Computed values

- HfTiSe4, 2D sheet: AM05 (remark: doubtful) density of states within about 0.4 eV of the Fermi level 0.184 states/eV per atom
- cubic Cs2HfCl6 (cesium hafnium chloride) in Fm-3m, no. 225, neutral V_Hf, pure-element reservoirs, 36-atom supercell: PBE (remark: doubtful: it includes the strain energy of another functional's geometry) formation energy 12.9 eV
- orthorhombic Y2Sc2In3N7 in Imm2, no. 44: r²SCAN+rVV10 (remark: doubtful: it includes the strain energy of another functional's geometry) formation energy -1.2 eV/atom
- rhombohedral ScGa3O6 in R3, no. 146: MACE-MPA-0 (machine-learned potential) shear modulus (Hill average) 68.99 GPa, Young's modulus (Hill average) 177.9 GPa, highest zone-centre vibration of the computed cell 634.8 cm⁻¹, energy of mixing from Sc2O3 and Ga2O3 in the R-3 structure 42.67 meV/atom, Poisson's ratio (Hill average) 0.289, longitudinal speed of sound in a polycrystal 6.582 km/s
- Mg2Ge (magnesium germanide), thin film exposing the (111) face, approximately 11 Å thick, with Be on the outermost Mg sites: PBEsol ionization potential 4.9 eV
- tetragonal Pb2NbTiO6 in P4/mmm, no. 123: PBEsol density of states within about 0.4 eV of the Fermi level 0.237 states/eV per atom
- R8 germanium, (11-20) face, H-capped slab of thickness 7.4 Å: PET-OMat-S (machine-learned potential) surface energy relative to the bulk and H2 molecules 0.365 J/m²
- monoclinic Zn5S4Se in Cm, no. 8: PET-OMAD-S (machine-learned potential) bulk modulus 73 GPa
- chalcopyrite lithium aluminum telluride: LDA (remark: doubtful: it includes the strain energy of another functional's geometry) formation energy -0.7 eV/atom
- rhombohedral ZrTiN2 in R-3m, no. 166, (11-20) face, 9.4 Å thick layer: PBEsol (remark: doubtful: it includes the strain energy of another functional's geometry) surface energy 2.8 J/m2
- LiFe6Ge4 in R-3m: PBEsol (remark: not the ground state) density of states within about 0.4 eV of the Fermi level 0.753 states/eV per atom, spin polarisation near the Fermi level -51.95 %, largest spin moment on one atom 1.588 μB
- Ga3Al3P5As in P1, Zn substituting for Al (next to 2 As and 2 P), 1 in 6: PBEsol (remark: doubtful: it includes the strain energy of another functional's geometry) substitution energy 1.2 eV